## NaAgNpBr6 in P-31c
r²SCAN+rVV10 results
formation energy: -1.38 eV per atom

## Ba4SiI3 in P2/c
r²SCAN+rVV10 results
formation energy: -1.41 eV per atom